Calculations on Fm-3m Ag(100) on I4/mmm K2HgO2(001) with r2SCAN+rVV10 (remark: this method failed a lab check: work of separation) yield a work of separation of 0.327 J/m².

Calculations on a tetragonal Hf2Si (101)/cubic AlAs (110) stack with r2SCAN+rVV10 (remark: this method failed a lab check: work of separation) yield a work of separation of 1.79 J/m².